First-principles data

| compound | space group | functional | result |
|---|---|---|---|
| MnRu3Ga2 | P-3m1 | WC | mean density of states in a window of roughly ±0.2 eV centred on EF 0.637 states/eV per atom; electron spin polarization in an energy window around EF 21.51 %; maximum atom-resolved spin moment 2.667 μ_B |
| La3NiAg2 | P4/mmm, tetragonal | DFT-HSE06 | mean density of states in a window of roughly ±0.2 eV centred on EF 0.824 states/eV per atom |